Computed values

Crystal & Space group & Case & Theory & Electronic density of states near the Fermi level (within about 0.2 eV) [states/eV per atom] \\
\hline
Co$_{2}$NiSi$_{6}$(11-20) surface & P-3m1, no. 164 & film thickness 5.6 Å & DFT-PBEsol & 0.526 \\